Task: estimate the PBE result for ReMgSr2O6 in Fm-3m, cubic (at 5 GPa).
Answer: density of states within about 0.2 eV of the Fermi energy 0.366 states/eV per atom and spin polarisation near the Fermi level 68.79 %

Q: What does r2SCAN give for Ti2BiNaO6 in C2/m, monoclinic ((100)-plane biaxial strain: +2%) (remark: doubtful)?
A: The directionally averaged hole effective mass (harmonic mean) is 1.319 m_0.

Task: estimate the PBE result for 2-MnP4 (remark: doubtful: it includes the strain energy of another functional's geometry).
Answer: E_form -0.39 eV atom⁻¹

Q: What does r2SCAN+rVV10 give for Ti2SrBaO6 in P4mm, tetragonal?
A: The cell volume per atom is 12.3 Å^3/atom.

Task: estimate the r2SCAN result for Zn2SeTe in R3m, rhombohedral (under uniaxial strain of +1% in the [0001] direction).
Answer: cell parameter a 4.161 Å, c 20.60 Å, ρ 5.442 g cm⁻³, avg. NN distance rNN 2.510 Å, shortest Se–neighbor distance in the first coordination shell 2.461 Å and distance from Se to its farthest first-shell neighbor 2.521 Å

Q: What does r2SCAN give for NiPtAu2 in P-6m2?
A: The E_form is 0.13 eV atom⁻¹.

Q: What does SevenNet-0 (machine-learned potential) give for CsTlCl3 in Pm-3m?
A: The E_form is -1.39 eV atom⁻¹.

Q: What does LDA give for CoW5 in Cmmm, orthorhombic (at 7.5 GPa)?
A: The net magnetic moment μ is 0.21 μB per atom.